Computed values

r2SCAN+rVV10 predicts that In₁₆O₁₉F₅ [P1] has a density of 6.74 g/cm³, an energy relative to competing phases of 134 meV/atom, a cohesive energy of 4.39 eV atom⁻¹ and a DOS(EF) of 0.11 per eV per atom.